## orthorhombic TaPt (space group Cmcm)
BEEF-vdW results
density of states within about 0.2 eV of the Fermi level: 0.982 states/eV per atom
mean Fermi velocity: 3.367 10⁵ m/s
shear modulus (Hill average): 48.92 GPa
Young's modulus (Hill average): 136.9 GPa
Poisson's ratio (Hill average): 0.400
longitudinal speed of sound in a polycrystal: 3.989 km/s

## trigonal AlGeP (space group P3m1)
DFT-r2SCAN results
volume: 21.3 Å³/atom

## orthorhombic Ti5Al (space group Cmmm)
vdW-DF-cx results
volume: 16.5 Å³/atom

## A15 Ta3Sb
DFT-r2SCAN results
density: 15.08 g/cm³
mean distance to the nearest neighbour: 2.713 Å
lattice constant a: 5.270 Å
mean distance from the Ta site to its 14 nearest neighbours: 3.062 Å
experiment: a = 5.259 Å (A15)